formula  system  theory  remark  Sb 3d core-level shift (CLS) referenced to the ideal bulk crystal [eV]
GaSb  nearest-neighbor V_Ga–Hᵢ pair, charge -2, atom: Sb with 3 Ga at 2.63 to 2.64 Å, 2.3 Å from the defect  PBEsol ΔSCF on r2SCAN geometries  such values missed their lab check, which had only other elements; one k-point can split like atoms by about 0.3 eV  -0.83